First-principles data

crystal, symmetry, theory, E_f [eV atom⁻¹]
Ta2W3Si10, C2/m, PET-OMat-S (machine-learned potential), -0.36